Calculated properties

According to r2SCAN, TaW3Si8 (Pmmm) has a volume of 13.7 Å³ per atom.